DFT results

spin-polarized r²SCAN+rVV10 on geometries relaxed without spin run on shorted metal-ferroelectric-metal structure of Pca2_1 Hf0.5Zr0.5O2(001) with Ti-terminated TiN(111) as top and bottom electrodes, 8 cation layers thick, ordered alloy, rock-salt TiN strained to match the film, abrupt interfaces, single domain, polarization referenced to cubic fluorite, 1/2 extra N per outermost cation at the top interface, polarization pointing toward that interface (remark: not checked against measurements; the reference film became distorted at an interface; includes any change in the interface's reconstruction) finished: excess-N formation energy E_f relative to the stoichiometric interface (μ_N from N2 at 0 K, uncorrected) = -3.78 eV per N added
PBEsol with a finer k-mesh on r²SCAN+rVV10 geometries run on orthorhombic (Pca2_1) Hf0.5Zr0.5O2(001) ferroelectric capacitor with W(110) electrodes at zero bias, bcc tungsten constrained to the film's in-plane cell, ordered alloy 8 cationic layers thick, one domain, sharp interfaces, 1/2 surplus nitrogen per outer-layer cation on the top-electrode side, polarization defined against cubic fluorite and pointing to that side (remark: not checked against measurements; includes any change in the interface's reconstruction) finished: excess-N formation energy E_f relative to the stoichiometric interface (μ_N from N2 at 0 K, uncorrected) = -2.13 eV per N added
r²SCAN+rVV10 run on shorted MIM capacitor with a wurtzite Al0.67Sc0.33N(0001) dielectric and Al(111) electrodes, 8 cation planes thick, ordered alloy with zigzag chains of the rarer cation, fcc Al strained to fit the film, abrupt single-domain model, with 1/3 N added for each outermost cation at its top interface, polarized toward the top interface (remark: not checked against measurements; an electrode reconstructed; an electrode reconstructed in the reference capacitor; includes any change in the interface's reconstruction) finished: excess-N formation energy E_f relative to the stoichiometric interface (μ_N from N2 at 0 K, uncorrected) = -2.72 eV per N added
LDA on r²SCAN+rVV10 geometries run on a shorted capacitor of polar (Pca21) Hf0.5Zr0.5O2 (001) between Mo(110) electrodes, 8 cation planes thick, ordered alloy, bcc Mo strained to fit the film, abrupt single-domain model, polarization counted from cubic fluorite, with 1/2 N added for each outermost cation at its top interface, polarized toward the top interface (remark: not checked against measurements; includes any change in the interface's reconstruction) finished: excess-N formation energy E_f relative to the stoichiometric interface (μ_N from N2 at 0 K, uncorrected) = -2.55 eV per N added